Simulation summary

With HSE06 on r2SCAN geometries, we obtain for an O atom (bonded to 1 In, 1 Ga and 1 Zn at 1.85 to 2.13 Å) in amorphous In-Ga-Zn oxide (In:Ga:Zn = 2:1:3) (defect-free, quenched sample 7) (remark: such values missed their lab check; a learned potential made the glass) a ¹⁷O quadrupolar coupling constant C_Q of 5.57 MHz.

Calculations on zb-AlN:Sr,Zr with Sr on 4.17% and Zr on 4.17% of cation sites (stress-free, one quasi-random Al44Sr2Zr2N48 cell) with PBEsol (remark: the same calculation in HSE06 missed its lab check) yield a computed bandgap (counting any defect levels) of 1.80 eV.

With r2SCAN with HSE06 band edges, we obtain for interstitial Au in WO3 (P21/c) (remark: a lower state may be missing; spin-orbit coupling matters here, and is left out; less sure for a partly filled d or f shell; the host's gap is unsure) a (3+/4+) defect level above the top of the valence band of 0.71 eV and a (3+/4+) defect level below the bottom of the conduction band of 2.39 eV.

Calculations on an In atom (bonded to 5 O; to 6 O without the defect; 2.68 Å from the defect) at interstitial H (charge -1; as H on metal; nearest metals In at 1.8 Å, Zn at 2.2 Å, Zn at 2.5 Å, In at 2.7 Å and In at 3.0 Å) in a-InZnO (In:Zn = 2:1) with r2SCAN (remark: not checked against measurements; a learned potential made the glass; usually not the lowest form at this charge; includes a lasting rearrangement of the glass; without the cell's charged background, about 0.2 eV higher per unit of positive charge; with the core hole its sign may differ) yield an initial-state In 1s core-level binding energy shift relative to the In average in the defect-free film of 0.41 eV and an initial-state contribution to the In 1s binding energy shift, referenced to the same atom with no defect present of 0.24 eV.